At the DFT (LDA) level, Zr2MoGe2 (100) [#127] (10.2 Å thick film) shows an electron work function of 4.20 eV.